Calculations on the nearest metal to an H on metal at an O vacancy holding one H (charge +1) in amorphous oxide of In and Zn in the atomic ratio 5:1 with HSE06 ΔSCF on r2SCAN geometries (remark: not checked against measurements; a learned potential made the glass; some sites include a lasting rearrangement of the glass) yield a scatter (1σ) of the core-level In 3d binding-energy shift (over 14 sites where that is In) of 0.24 eV and a scatter (1σ) of the core-level Zn 2p binding-energy shift (over 7 sites where that is Zn) of 0.08 eV.
With RPBE on rescaled r2SCAN geometries, we obtain for an extra He atom in amorphous W2N (in one cell, at the most stable site, with nearby atoms N 2.14, N 2.26, N 2.38, N 2.45, W 2.57, W 2.82, W 2.85, W 2.86, W 2.95, W 3.23, W 3.23, W 3.27 Å away, without zero-point energy) (remark: not checked against measurements; a cell of the glass isn't fully settled; a learned potential made the glass) a solution energy at the most stable site (per atom, from He gas) of 1.12 eV.
With r2SCAN on HSE06 geometries, we obtain for the B_N–O_N complex in hexagonal boron nitride (at the measured lattice, charge 0, spin 1/2, about C1 symmetry, nucleus: B with 2 N at 1.44 to 1.46 Å and 1 B at 1.57 Å, 1.57 Å from the atom with the most spin) a quadrupole coupling eQVzz/h of ¹¹B of 4.50 MHz and a net spin on the atom (in its Voronoi cell) of 0.075 electrons.
Calculations on the In_Hf–La_Hf complex in monoclinic hafnium dioxide (charge -1, spin 1/2, about C1 symmetry, nucleus: La with 7 O at 2.24 to 2.48 Å, part of the defect, 4.42 Å from the atom with the most spin) with PBEsol on HSE06 geometries (remark: this charge is never the stable one) yield a net spin on the atom (in its Voronoi cell) of 0.028 electrons.